DFT results

With HSE06 hybrid DFT, we obtain for an added F atom (bonded to 1 Si at 1.58 Å; 5.1 Å into the amorphous SiO2 from the interface) at a Si dangling bond (backed by three O) with added F (charge 0; 5.6 Å into the amorphous SiO2 from the interface) in a stack of nitrided SiO2 on Si(001) (remark: one small model of the interface) an intrinsic-atomic-orbital (IAO) charge of F (ground state) of -0.54 e.